Computed values

gaseous Mg(iPr)2⁻, doublet, anion of: diisopropylmagnesium by ωB97X-D3(BJ) => Mg-C distance (center to ligand) 2.173 Å, C-Mg-C angle 115 degrees
GaN(10-10) with Ga-NH2 and N-H surface groups, one on each top Ga and N atom, reaction NH2* + N2H4 → NHNH2* + NH3 (surface group's replacement), 0.99 nm² simulation cell by transition-state theory on ωB97M-V//r2SCAN+rVV10 (remark: not checked against measurements; a lower path may exist) => log10 of the rate constant of crossing the barrier in s⁻¹ (from the adsorbed state, 300 °C) -3.7, log10 of the rate constant of crossing the barrier in s⁻¹ (from the adsorbed state, 400 °C) -1.3
bixbyite indium(III) oxide in Ia-3, pair made of Si incorporated on the In sublattice and a native O interstitial, charge -1, C1 symmetry, local vibrational mode: the 6th highest of 6 found about its light atoms by r2SCAN meta-GGA (remark: its lab check passed, but had no case like this; further local modes may be missing; may lie within the host's longitudinal optical band) => isotope shift of the harmonic wavenumber (³⁰Si in place of ²⁸Si at the defect's Si) -0.6 cm-1, isotope shift of the harmonic wavenumber (¹⁸O in place of ¹⁶O at the defect's O) -5.3 cm-1, isotope shift of the harmonic wavenumber (¹⁸O in place of ¹⁶O at an O 2.48 Å from the defect's O) -10.4 cm-1
a-In–Ga–Zn–O with cation ratio In:Ga:Zn = 5:1:3, O atom (bonded to 2 In and 1 Ga at 1.82 to 2.19 Å), quenched, defect-free, sample ID 5 by r2SCAN with semicore states (remark: such values missed their lab check; a learned potential made the glass) => quadrupole coupling C_Q of ¹⁷O 2.78 MHz
SiH3(NiPr2) on the unpassivated, Ti-terminated (111) surface of TiN, adsorbed without dissociation, 1.08/nm² by r2SCAN+rVV10 (remark: the slab's magnetism is unchecked; the slab's magnetism is probably much exaggerated; at best metastable, as a reacted form is lower in r2SCAN+rVV10) => deformation energy of the surface 0.11 eV, deformation energy of the adsorbate 2.22 eV, interaction energy of the deformed adsorbate and surface -5.39 eV, nonlocal dispersion term of the adsorption energy -0.75 eV
a-In–Ga–Zn–O with cation ratio In:Ga:Zn = 1:2:1, O atom (bonded to 3 Ga and 1 Zn; 3.63 Å from the defect) at an O vacancy (charge 0; the missing O was bonded to 2 Ga and 2 Zn; nearest metals Ga at 1.3 Å, Zn at 1.8 Å, Zn at 2.0 Å, Ga at 2.4 Å and Ga at 3.2 Å) by HSE06 on r2SCAN geometries (remark: such values missed their lab check; a learned potential made the glass; includes a lasting rearrangement of the glass) => quadrupole coupling C_Q of ¹⁷O 3.57 MHz
bare m-HfO2(-111) surface, C atom (bonded to 3 H and S) of intact adsorbed MeSH, surface coverage 0.76 nm⁻² by PBEsol ΔSCF on r2SCAN+rVV10 geometries (remark: not checked against measurements; at best metastable, as a reacted form is lower) => core-level C 1s binding-energy shift (relative to C bonded to 3 H and S in gaseous MeSH) -0.73 eV
single Hf atom adsorbed on Ni(100) by transition-state theory on r2SCAN+rVV10 with RPBE's prefactor (remark: this method missed its lab check on barriers) => rate per path of hopping in the easiest direction (25 °C) 35 s⁻¹, rate per path of hopping in the easiest direction (100 °C) 5000 s⁻¹, rate per path of hopping in the easiest direction (250 °C) 1.4e+06 s⁻¹, rate per path of hopping in the easiest direction (400 °C) 3.2e+07 s⁻¹
ordered Hf0.5Zr0.5O2 in Pc, oxygen divacancy, first O site with 2 Hf and 1 Zr neighbours (average 2.11 Å), second O site with 2 Hf and 2 Zr neighbours (average 2.19 Å), total moment 1 μB in the +3 charge state and 0 μB in the +2 state, +3 state in a metastable structure by HISS (remark: one charge is never the lowest (negative U); the pair isn't bound at some charges; this method missed its lab check) => transition level above valence band (+3/+2) 4.19 eV, transition level below conduction band (+3/+2) 2.30 eV
substitutional Pd at a top-layer Sc site of the Sc-terminated ScSi(010) surface, c shortest, b longest axis (c < a < b) by r2SCAN+rVV10 on rescaled rev-vdW-DF2 geometries (remark: the same calculation in rev-vdW-DF2 missed its lab check on pure metals) => substitution energy (Pd taken from solid Pd, Sc returned to solid Sc) 0.99 eV, segregation energy (from the like site 4.8 Å deep, negative if this site is favored) -0.72 eV
pristine InP (110) facet, Cl atom (bonded to Si, and to In of the surface) of intact adsorbed SiMe3Cl, surface coverage 0.68 nm⁻² by r2SCAN on r2SCAN+rVV10 geometries => Bader charge of Cl (ground state) -0.76 e, Bader charge of Cl (with the core hole, counting its charge) -0.04 e, adsorbate's gain of Bader electrons with the core hole (which overstates the charge transfer) 0.15
near-interface Ga vacancy, Si3N4 on the polar faces of Al0.25Ga0.75N, distance into Al0.25Ga0.75N from interface 1 of 5.8 Å, interface 1 being the metal-polar (0001) face of Al0.25Ga0.75N against Si3N4, neighbours 4 N by HSE06 hybrid DFT (remark: one site in one model) => net spin moment (charge state -1) 2 μB, shortest distance across the vacancy, N-N (charge state -1) 3.49 Å, largest Hirshfeld spin of one atom, on N (charge state -1) 0.74 μB
near-interface O vacancy with incorporated NH in model 2 of the a-SiO2/a-InGaZnO4 stack, depth in a-InGaZnO4 = 1.3 Å, relative to interface 2 by HISS (remark: one site in one model; a metastable level in HSE06; the glass itself may hold the carrier; the passivant doesn't stay bonded at the defect; the defect moves or rebonds away from this site; includes a wider rearrangement of the stack; an unsure charge correction; the same calculation in HSE06 missed its lab check) => transition level above valence band of amorphous InGaZnO4 (+5/+4) 3.52 eV
Fe_In + H near the interface of amorphous HfO2 on amorphous In2O3, depth in a-In2O3 = 3.0 Å, relative to interface 1 by HSE06 hybrid DFT (remark: one site in one model; includes a wider rearrangement of the stack; not checked against measurements) => binding energy (positive if bound) relative to interstitial H 4.9 Å into the amorphous In2O3 (Fermi level at the VBM of amorphous In2O3) -0.19 eV, binding energy (positive if bound) relative to interstitial H 4.9 Å into the amorphous In2O3 (Fermi level at mid-gap of amorphous In2O3) -0.19 eV
zinc-blende silicon carbide, pair made of Al incorporated on the Si sublattice and a C antisite on the Si site, 3C polytype, charge 0, spin 1/2, about Cs symmetry, nucleus: C with 4 C at 1.59 to 1.69 Å, part of the defect, 1.59 Å from the atom with the most spin by r2SCAN on HSE06 geometries (remark: in a test radical the isotropic part was over 25% off the all-electron value) => isotropic ¹³C hyperfine coupling a -14.8 MHz, axial ¹³C hyperfine coupling b (A∥ = a + 2b) 1.22 MHz
orthorhombic dinickel silicide in Pnma, Pt interstitial migration, cell setting with b < a < c by optB86b-vdW on r2SCAN geometries (remark: not checked against measurements; the whole cell distorts, so it may depend on the cell's size) => migration barrier (along [010]) 1.31 eV, migration barrier (within the (100) plane) 1.31 eV, migration barrier (in all three dimensions) 1.46 eV, solution energy at the highest saddle (against bulk Pt) 4.19 eV
the aqueous oxidation of the Si-Si bond of SiF3-SiH2SiH3 (a cluster model of silicon) by H2O2, 3 further explicit waters, etchant at 1 mol/L, multistep oxidation by LC-ωPBE-D3(BJ)/SMD//B3LYP-D4 (remark: this method missed its lab check; in ωB97M-V/SMD it lies below a neighboring minimum, so is no barrier from that side) => Gibbs energy of the second transition state relative to the separated reactants (H transfer, 25 °C) 26.8 kJ/mol
surface reaction MoCl5* + SiCl3* → MoCl4* + SiCl4* on the mixed Mo/Si-terminated (110) surface of tetragonal MoSi2 by rev-vdW-DF2 => Mo-Cl distance in the transition state (breaking bond) 3.63 Å, Cl-Si distance in the transition state (forming bond) 2.86 Å, magnitude of the transition state's imaginary frequency (rigid slab) 71 cm-1, net Bader charge on the adsorbate in the transition state -1.78 e, zero-point correction to the forward barrier -0.01 eV
HfO2 on InGa3Zn2O8 (both amorphous), O vacancy with added 2 F (charge 0; 1.4 Å into the amorphous InGa3Zn2O8 from the interface; nearest its centre are F at 1.1 Å, F at 1.5 Å and Ga at 2.0 Å) in a stack by PBEsol on HSE06 geometries (remark: atoms' shifts narrowly missed their lab check; one small model of the interface; includes a wider rearrangement of the stack) => initial-state O 1s binding-energy shift caused by the defect (one atom 3.0 Å from the defect's centre) 0.05 eV, initial-state Zn 2p binding-energy shift caused by the defect (one atom 3.2 Å from the defect's centre) -0.31 eV, initial-state Ga 2p binding-energy shift caused by the defect (one atom 3.2 Å from the defect's centre) 0.01 eV, initial-state O 1s binding-energy shift caused by the defect (one atom 3.3 Å from the defect's centre) 0.10 eV, initial-state O 1s binding-energy shift caused by the defect (one atom 3.4 Å from the defect's centre, the 3rd highest in value of 3 sorts there) -0.20 eV, initial-state O 1s binding-energy shift caused by the defect (one atom 3.4 Å from the defect's centre, the 2nd highest in value of 3 sorts there) -0.07 eV
amorphous indium-gallium oxide (3:1 In:Ga), O atom (bonded to 2 In and 1 Ga; 3.16 Å from the defect) at an O vacancy holding two H (charge +2; as one H on metal and a hydroxyl; the missing O was bonded to 2 In and 2 Ga; nearest metals Ga at 1.8 Å, In at 2.4 Å, Ga at 2.4 Å, In at 2.4 Å and Ga at 3.4 Å) by HSE06 on r2SCAN geometries (remark: such values missed their lab check; a learned potential made the glass) => quadrupole coupling C_Q of ¹⁷O 6.87 MHz
aluminum nitride, pair made of C incorporated on the N sublattice and Zr incorporated on the Al sublattice, charge -1, spin 1/2, about Cs symmetry, nucleus: N with 3 Al at 1.84 to 1.88 Å and 1 Zr at 2.09 Å, 2.09 Å from the atom with the most spin, mean of 2 alike by HSE06 hybrid DFT (remark: rough, as it's sensitive to the k-mesh) => principal ¹⁴N hyperfine value (smallest in size) 0.14 MHz, principal ¹⁴N hyperfine value (middle in size) 0.40 MHz, principal ¹⁴N hyperfine value (largest in size) 4.18 MHz, core-polarization part of the isotropic ¹⁴N hyperfine coupling -0.60 MHz
non-crystalline Ga2O3, O atom (bonded to 4 Ga; to 3 Ga without the defect; 3.25 Å from the defect) at interstitial H (charge -1; as a hydroxyl; nearest metals Ga at 2.4 Å, Ga at 2.5 Å, Ga at 2.7 Å, Ga at 3.3 Å and Ga at 3.3 Å) by r2SCAN meta-GGA (remark: such values missed their lab check; a learned potential made the glass; metals trap two of the electrons; includes a lasting rearrangement of the glass) => quadrupole coupling C_Q of ¹⁷O 3.38 MHz, field-gradient asymmetry η 0.63
reaction Ru(dmpd)2* → Ru(CH3C(CH2)CHC(CH2)CH2)(dmpd)* + H* on Ru(10-15) precovered with 5.9 O per nm², 1.69 nm² cell, dmpd: 2,4-dimethylpentadienyl by r2SCAN+rVV10//rev-vdW-DF2 (remark: the same calculation in rev-vdW-DF2 missed its lab check on clean surfaces' barriers; the layer rearranges into a higher form than its reference, and a lower one may exist; the search may have missed a lower arrangement of the layer) => activation barrier from the adsorbed reactant 0.55 eV, energy of the transition state relative to the gas-phase reactant -2.83 eV
first transition state (TS1) for breaking the Si-N bond of the Si3N4 model cluster Si(NH2)3-NH2 with HF2⁻(aq), 2 further explicit waters, etchant at 1 mol/L, associative path; at this point: Si-F forms by ωB97M-V/SMD//B3LYP-D4 => Si-N Wiberg bond order (bond to the leaving group) 0.84, intrinsic atomic orbital charge on the central Si 1.74 e, intrinsic atomic orbital charge on the leaving N -1.04 e, Si-F Wiberg bond order (forming bond) 0.17
gaseous InBr, name: indium monobromide by binary-encounter-Bethe (BEB) theory on G0W0 levels//ωB97X-D3(BJ) (remark: not checked against measurements) => total electron-impact ionization cross section at 10 eV 0.169 Å², total electron-impact ionization cross section at 12 eV 1.28 Å², total electron-impact ionization cross section at 15 eV 3.01 Å², total electron-impact ionization cross section at 20 eV 5.18 Å², total electron-impact ionization cross section at 30 eV 7.56 Å², total electron-impact ionization cross section at 50 eV 9.15 Å²
reaction [Mo(OH)4(H2O)2] + C6H6O2 ⇌ [Mo(C6H4O2)(OH)2(H2O)2] + 2 H2O in aqueous solution, ligand, in any protonation state: catecholate by ωB97M-V/SMD//B3LYP-D4 with 12 explicit outer waters (remark: not checked against measurements, and ωB97M-V/SMD's mean absolute error on binding constants is 2.5 log units) => log10 of the equilibrium constant at 25 °C 6.8, standard Gibbs energy of reaction at 25 °C -38.9 kJ/mol
interstitial H in amorphous In-Ga-Sn-Zn oxide (In:Ga:Sn:Zn = 2:1:1:2), mean over samples by HSE06 (relaxed in HSE06) (remark: a learned potential made the glass; not checked against measurements; the RPA puts such levels lower in energy; some of its traps are shallow in r2SCAN, and may ionise in a larger cell) => transition level below conduction band (+1/-1, between each charge's most stable site) -0.67 eV
the aqueous cleavage of the Si-Ge bond of Si(OH)3-Ge(SiH3)3 (a cluster model of SiGe) by F⁻, 3 further explicit waters, etchant at 1 mol/L, associative path by ωB97M-V/C-PCM//B3LYP-D4 (remark: this method missed its lab check; the change with temperature is unreliable; ωB97M-V's barriers for Ge and SiGe are far above those from measured etch rates) => log10 of the Eyring rate per bond in s⁻¹ (80 °C, 1 mol/L of etchant) 5.2
SiH2Cl2* → SiH2Cl* + Cl*, Ni/Si-terminated NiSi(111), 1.9 Me-amd nm⁻² precoverage, 1.54 nm² cell, Me-amd: N,N'-dimethylacetamidinate by harmonic transition-state theory on optB88-vdW//rev-vdW-DF2 (remark: the same calculation in rev-vdW-DF2 missed its lab check on clean surfaces' barriers; the search may have missed a lower arrangement of the layer; getting through the layer probably has a higher barrier; an earlier saddle may be higher) => log10 of the reaction probability per collision from the gas (300 °C, if the layer doesn't block it) 0.0
reactant complex of the gas-phase abstraction Cu(dmap)2 + CH3 → Cu(CH3N(CH3)CHCH(CH3)O)(dmap) + CH4, singlet; dmap: 1-dimethylamino-2-propoxide by ωB97X-D3(BJ) => entropy at 298 K and 1 bar relative to the separated reactants -158.3 J/(mol K), Cu-C distance (additional bond between the two reactants) 1.91 Å, Cu-C Mayer bond order (additional bond between the two reactants) 0.99, total Hirshfeld charge on the first reactant's atoms 0.08 e
an extra Ag atom in organosilicate glass (SiCOH) with one methyl group to three Si, charge +2, Fermi level at mid-gap, mean over cells' lowest sites by HSE06 on r2SCAN geometries (remark: not checked against measurements; the glass is a bond-switching model) => solution energy (against a free Ag atom) 2.91 eV
(101) surface of α-cristobalite SiO2 with 4.9 Q³ silanols/nm², band of the bend of OH bonded to Hf and Si (one mode per cell) at the reacting site before the step O-HfBr3* + NH3 → O-HfBr2(NH2)* + HBr (earlier: HfBr4 binds at O-H and loses Br as HBr), slab model with a cell area of 1.6 nm² by DFT (PBEsol) (remark: not checked against measurements; rough, from few k-points) => infrared intensity (per cell, summed over both in-plane directions) 90 km/mol